First-principles data

Within B3LYP-D4/C-PCM, the SiGe model cluster SiH₂(GeH₃)-GeH₃ at the second transition state of its silicon–germanium bond scission by HF in aqueous medium (3 further explicit waters, etchant at 1 mol/L, associative path; at this point: Si-Ge breaks) is found to have an interatomic distance r(Si-Ge) for the bond to the departing group of 2.879 Å and an absolute value of the imaginary frequency of 69 1/cm.
Within DFT-LDA, (Y + F)-doped rutile TiO₂ (16-f.u. cell, 1 Ti replaced with Y, 1 O replaced with F) (stress-free monoclinic cell (Cm), most stable ordering examined, axes of the rutile prototype with a ≤ b, constant-strain values for one domain at 0 K) (remark: the same calculation in r2SCAN+rVV10 missed its lab check; the rutile cell can't hold a distortion that may lower it; functionals disagree on how polar it is; the cell is polar, so this may be a frozen ferroelectric's response; undoped rutile TiO2 comes out much too soft) is found to have a ⟨ε_s⟩ of 404, a static ε_r (E ∥ a) of 288, a total (electronic + ionic) dielectric constant along b of 288 and an ε_c(0) of 640.
the reaction AlH(N(CH3)3)* → Al(N(CH3)3)* + H* on Al-terminated RuAl(100) was studied in r2SCAN+rVV10//rev-vdW-DF2 (remark: this method puts whole depositions too far uphill), where its reaction energy for separately adsorbed reactants and products equals 0.78 eV.
An O atom (in ClMoO2; bonded to Mo, and to Ti of the surface) of the adsorbed product of the step O-H* + MoO2Cl2 → O-MoO2Cl* + HCl on TiO₂(001) (anatase, hydroxylated, terminal OH at 4.7 nm⁻²) (adsorbed at an areal density of 0.78/nm²) was studied in r2SCAN on r2SCAN+rVV10 geometries (remark: the real surface's full reconstruction is left out; the product may have lower forms), where its Bader charge on O in the ground state equals -0.99 e, its final-state Bader charge of O, including the core-hole charge equals -0.66 e and its adsorbate's uptake of Bader electrons in response to core ionisation (overstates the charge transfer) equals 0.41.
Within RPBE on r2SCAN geometries, a neutral V_Hf center in hexagonal hafnium (Hf) (P6₃/mmc, No. 194) (remark: not checked against measurements) is found to have an energy of formation of 2.24 eV.
Within transition-state theory on ωB97M-V//r2SCAN+rVV10, the reaction N-H* + Ru(tmm)(CO)3 → N-Ru(CO)3(tmm·H)* (Ru(tmm)(CO)3 = tricarbonyl(trimethylenemethane)ruthenium) at a full inhibitor layer of benzenethiol (bound by PhSH + NH2* → C6H5S* + NH3; 3.4 per nm²) on a-Si₃N₄ slab terminated by NH₂ (4.3 nm⁻²) and NH (4.3 nm⁻²) (1.16 nm² supercell, gas pressure 10 Pa) (remark: not checked against measurements; from a constrained structure, not a true saddle; its edge-sharing tetrahedra may be unusually reactive; one patch of a glass that a learned potential made; the slab has a lower form; with estimated vibrations) is found to have a log10 of the first-order rate constant for reaction of the adsorbed species, in s⁻¹, at 250 °C of -27.8.
Within HSE06 on r2SCAN+rVV10 geometries, anatase TiO₂ co-doped with 1 Y substituting for Ti and 1 interstitial H per 16 formula units (lowest-energy configuration found, zero stress, space group Pm) (remark: not checked against measurements) is found to have a calculated E_g of 3.72 eV.
the aqueous conversion of [Ta(C7H3NO4)(OH)3(H2O)] (pentagonal bipyramidal, singlet, ligand bound by 2 carboxyl O and 1 ring N) to [TaO(C7H3NO4)(OH)(H2O)] (octahedral, singlet, ligand bound by 2 carboxyl O and 1 ring N) (balanced by liquid water; ligand, in any protonation state: dipicolinate) was studied in r2SCAN-D4/SMD//B3LYP-D4 with no outer waters (remark: not checked against measurements), where its standard Gibbs energy change at 25 °C equals 27.4 kJ/mol.
Within r²SCAN, a Zn atom (neighbours O at 1.91, 1.97, 2.02 and 2.15 Å; nearest metal Ga at 2.80 Å; 4.22 Å from the defect) at an O vacancy holding one H (charge 0; as H on metal; the missing O was bonded to 2 Ga and 1 Zn; nearest metals Ga at 1.9 Å, Zn at 2.5 Å, Ga at 2.9 Å, Ga at 3.0 Å and In at 3.6 Å) in InGaZnO₄ in the amorphous state (remark: a learned potential made the glass; this form is never the stable one in HSE06) is found to have a N_s↑ − N_s↓ in the atom's PAW sphere of 0.004 electrons, an atomic p spin population (PAW sphere) of 0.014 electrons and a d component of the site-projected spin magnetisation (PAW sphere) of 0.024 electrons.
4H-silicon carbide (4H phase) was studied in PBEsol (partly with r2SCAN force constants) + 3- and 4-phonon and isotope scattering (remark: not checked against measurements), where its mode-averaged phonon scattering rate at 300 K for a frequency of 2 THz equals 2.1 ns⁻¹, its mode-averaged phonon scattering rate at 300 K for a frequency of 3 THz equals 6.0 ns⁻¹, its mode-averaged phonon scattering rate at 300 K for a frequency of 4 THz equals 5.7 ns⁻¹, its mode-averaged phonon scattering rate at 300 K for a frequency of 6 THz equals 23 ns⁻¹, its mode-averaged phonon scattering rate at 300 K for a frequency of 8 THz equals 35 ns⁻¹ and its mode-averaged phonon scattering rate at 300 K for a frequency of 12 THz equals 100 ns⁻¹.
Within scalar-relativistic CCSD(T), an isolated pair of neutral He and Na atoms (lowest electronic state found, relative to the separate atoms) (remark: not checked against measurements) is found to have a pair interaction energy at an interatomic distance of 0.6 Å of 56.34 eV, a pair interaction energy at an interatomic distance of 0.7 Å of 37.87 eV, a pair interaction energy at an interatomic distance of 0.8 Å of 24.80 eV, a pair interaction energy at an interatomic distance of 0.9 Å of 16.04 eV, a pair interaction energy at an interatomic distance of 1 Å of 10.35 eV and a pair interaction energy at an interatomic distance of 1.1 Å of 6.690 eV.
Within LDA on r2SCAN geometries, the CTB on (111) in cubic indium arsenide (InAs) (F4̄3m, No. 216) (rotational twin, ε_zz = +3% (z normal to the twin plane), with the work term at that fixed stress included) (remark: not checked against measurements) is found to have a planar fault energy of 14.9 mJ/m².
polar orthorhombic (Pca21) ZrO2 with Ce on 6.25% of the cation sites, with the dopants filling adjacent cation planes in turn, normal to the polar phase's c axis (stress-free, Zr30Ce2O64 cell, single domain, axis 1 the long one and 3 along the polarization as counted from fluorite) was studied in GGA-PBEsol (remark: not checked against measurements), where its piezo coefficient d33 equals -3.0 pm/V, its piezo coefficient d31 equals -2.0 pm/V, its piezo coefficient d32 equals -3.3 pm/V, its piezo coefficient d15 equals -2.6 pm/V, its piezo coefficient d24 equals 9.8 pm/V and its d33,f (clamped film, along c) equals -4.81 pm/V.
perovskite SrTiO3 with 3 Ba for Sr in 4 formula units (lowest arrangement found, (111) film clamped to the lattice of SrRuO3, space group Pm, pseudocubic axes a ≤ b ≤ c) was studied in DFT-LDA (remark: not checked against measurements; for one orientation of the dopants; the cell is polar, so this may be a frozen ferroelectric's response; omits the quantum motion that keeps real SrTiO3 non-polar; includes local shifts around the defects), where its formal-charge ionic polarization equals 10.4 μC/cm2.
Tetrakis(dimethylamido)molybdenum adsorbed on non-crystalline SiO₂ with 4.1 surface OH groups per square nanometer (1.45 nm² supercell) was studied in transition-state theory on r2SCAN+rVV10 (remark: not checked against measurements; one patch of a glass that a learned potential made; the slab has a lower form), where its Arrhenius E_des for intact molecular desorption at 250 °C equals 1.30 eV, its log10(A_des / s⁻¹) for molecular desorption at 250 °C equals 19.6, its lg(k_des/s⁻¹), molecular desorption, T = 150 °C equals 4.1, its lg(k_des/s⁻¹), molecular desorption, T = 250 °C equals 7.1, its lg(k_des/s⁻¹), molecular desorption, T = 350 °C equals 9.1 and its lg(k_des/s⁻¹), molecular desorption, T = 450 °C equals 10.5.
an N dangling bond (backed by three Al) near the interface of Al2O3 on Al0.25Ga0.75N(0001) (1.1 Å into the Al0.25Ga0.75N from interface 2, the N face, (000-1), of Al0.25Ga0.75N against Al2O3, total charge 0, reaction: N• + H2 → N-H + H) was studied in r2SCAN+rVV10 (remark: one path at one site in one model; the start was held apart, and is no minimum; the H2 is bound to the site; the released atom ends up bonded, not free; not checked against measurements), where its energy difference between final and initial states, E_f − E_i equals -0.66 eV.
Within r²SCAN, the (10-15) twin boundary in WC-type WC (remark: a lower structure may exist) is found to have a distance of closest approach between C atoms of 1.47 Å, a min. C–W distance, d_min of 2.06 Å and a distance of closest approach between W atoms of 2.75 Å.
Within transition-state theory on optB88-vdW//r2SCAN+rVV10 (no better than guessing on published processes), the initial uptake of RuO4 with no inhibitor on bare Ru(0001) versus amorphous Al2O3 with 7.2 F per nm² (precursor at 10 Pa) (remark: r2SCAN+rVV10 missed its lab check on sticking probabilities; first steps on ideal surfaces, not a film's selectivity; one patch of a glass that a learned potential made; the limits are for a further step that takes 1 s or no time; the slab has a lower form; this approach missed its lab check on selectivity; uptake on Ru(0001) may be too high) is found to have a lower limit of log10 of the uptake rate on Ru(0001) over that on fluorinated Al2O3 (150 °C) of 6.9, a lower limit of log10 of the uptake rate on Ru(0001) over that on fluorinated Al2O3 (250 °C) of 6.4, a lower limit of log10 of the uptake rate on Ru(0001) over that on fluorinated Al2O3 (350 °C) of 6.0, a upper limit of log10 of the uptake rate on Ru(0001) over that on fluorinated Al2O3 (150 °C) of 16.2, a upper limit of log10 of the uptake rate on Ru(0001) over that on fluorinated Al2O3 (250 °C) of 16.4 and a upper limit of log10 of the uptake rate on Ru(0001) over that on fluorinated Al2O3 (350 °C) of 16.4.
Within r2SCAN+rVV10//rev-vdW-DF2, the reaction HI* + O* → OH* + I* on Al/Ir-terminated IrAl(110) (remark: the same calculation in rev-vdW-DF2 missed its lab check; the top lies below the separated reactants or products) is found to have an E_a relative to separately adsorbed reactants of -0.07 eV.
Within CCSD(T)//ωB97X-D3(BJ), the gas-phase dissociative electron attachment e⁻ + HNEt2 → NEt2 + H⁻ (parent molecule: diethylamine) (remark: not checked against measurements) is found to have a thermochemical threshold at 0 K of 3.25 eV.
Within r2SCAN+rVV10 on rescaled r2SCAN geometries, a Hᵢ center in orthorhombic iridium monosilicide (IrSi) (Pnma, No. 62) (another low-energy site, H with 3 Ir and 2 Si neighbors, 1.75 Å from the nearest ideal Ir lattice position) (remark: not checked against measurements) is found to have an energy relative to the most stable r2SCAN site (H with 2 Ir and 2 Si neighbors) excluding zero-point energy of 0.03 eV.
hexagonal LiLuSn (P6₃mc, No. 186) (r2SCAN-relaxed structure) was studied in GGA-PBEsol, where its ballistic-limit conductance per cross-sectional area, current crossing the (0001) plane equals 0.137 ×10¹⁵ S/m², its ballistic-limit conductance per cross-sectional area, current crossing the (101̄0) plane equals 0.161 ×10¹⁵ S/m², its ballistic-limit conductance per cross-sectional area, current crossing the (112̄0) plane equals 0.164 ×10¹⁵ S/m² and its ballistic-limit conductance per cross-sectional area, current crossing the (101̄1) plane equals 0.154 ×10¹⁵ S/m².
Within HSE06 ΔSCF on r2SCAN geometries, C_O-F_O in baddeleyite-type hafnium oxide (charge -1, on the O site with 4 Hf at 2.14 to 2.25 Å and the O site with 3 Hf at 2.04 to 2.14 Å, atom: C with 4 Hf at 2.11 to 2.14 Å, 1 F at 2.60 Å and 2 O at 2.68 to 2.73 Å, part of the defect) (remark: such values missed their lab check) is found to have a C 1s binding energy minus that of interstitial carbon in charge state +4 of -12.19 eV.
wurtzite GaN with 18.8% Mg on the cation sublattice compensated by V_N on 6.25% of N sites (fully relaxed, single Ga₃₉Mg₉N₄₅ SQS, single domain) was studied in DFT-LDA (remark: not checked against measurements), where its elastic modulus C11 equals 265 GPa, its elastic modulus C12 equals 112 GPa, its elastic modulus C13 equals 87 GPa, its elastic modulus C33 equals 298 GPa and its elastic modulus C44 equals 71 GPa.
Within PBE0-D3(BJ), the gas-phase reaction CFCl3 → CFCl2 + Cl is found to have a C-Cl bond distance to the departing ligand in the reactant complex of 1.760 Å, a total Wiberg-Mayer bond order to the leaving ligand of 1.00, an inverse compliance constant of the breaking bond of 282 N/m, a q_Bader(leaving ligand) in the reactant of -0.13 e and an electronic dissociation energy to unrelaxed fragments of 330 kJ/mol.
Within scalar-relativistic r2SCAN, a single gas-phase pair of neutral Na and Si atoms (lowest of the calculated electronic states) is found to have an energy of the HOMO with the atoms 0.8 Å apart of -4.30 eV, an energy of the HOMO with the atoms 0.9 Å apart of -4.27 eV, an energy of the HOMO with the atoms 1 Å apart of -4.20 eV, an energy of the HOMO with the atoms 1.1 Å apart of -4.11 eV, an energy of the HOMO with the atoms 1.2 Å apart of -4.03 eV and an energy of the HOMO with the atoms 1.3 Å apart of -3.97 eV.
Within DFT-LDA, wurtzite ZnO co-doped with Na (16.7% of cation sites) and Ga (16.7% of cation sites) (fully relaxed, single Zn₃₂Na₈Ga₈O₄₈ SQS, single domain) (remark: not checked against measurements; the gap is narrow, which makes responses unsure) is found to have a piezoelectric stress constant e33 of 1.20 C/m2, a piezoelectric stress constant e31 of -0.58 C/m2, a piezoelectric stress constant e15 of -0.47 C/m2 and an e31,f of -1.24 C/m2.
Within GGA-PBEsol, yttrium-doped tetragonal HfO₂ (space group P42/nmc) with Y on 6.25% of its cation sites and compensating vacancies on 1.56% of its O sites (coherent with the (111) plane of the polar phase at 0% biaxial strain, in its own most stable orientation, one SQS supercell (Hf₃₀Y₂O₆₃)) (remark: not checked against measurements; the tetragonal cell is distorted, and is tetragonal only on average) is found to have a tr(ε_∞)/3 of 5.08.
Within BEEF-vdW on rescaled rev-vdW-DF2 geometries, substitutional Mo at the Ni site 4.0 Å below the Ni/Si-terminated NiSi(111) surface (lattice parameters b < a < c) (remark: the same calculation in rev-vdW-DF2 missed its lab check on pure metals) is found to have an energy to replace one nickel atom with molybdenum, using solid molybdenum and ferromagnetic solid nickel as reservoirs of 1.30 eV.
Within r2SCAN-D4//ωB97X-D3(BJ), the gas-phase dissociative ionization e⁻ + Si(OMe)3(OAc) → Si(OMe)3⁺ + OAc + 2 e⁻ (remark: not checked against measurements) is found to have a thermochemical threshold at 0 K of 11.13 eV.
Within GGA-PBEsol, site-exchange disorder in tetragonal Al₃Hf (I4/mmm, No. 139) (DO22 structure, LRO = 0.00, vs. 1 when fully ordered and 0 for random site occupancy) (remark: a cell changed shape, which a film might not allow) is found to have an RMS atomic displacement from lattice sites of 0.30 Å and a largest principal strain against the perfect crystal at equal volume (in any cell, uncertain by up to 2 points) of 11.9 %.
A substitutional vanadium impurity at the Al site in monoclinic Al₇BN₈ (Cm, No. 8) (ordered alloy, Wyckoff position 4b, coordinated by 4 N at an average distance of 1.90 Å) was studied in DD-RSH-CAM (remark: less sure for a partly filled d or f shell; the carriers may be the host's own; a charge may not be stable; this method missed its lab check), where its ε(−1/−2) − E_v equals 5.44 eV and its E_c − ε(−1/−2) equals 0.48 eV.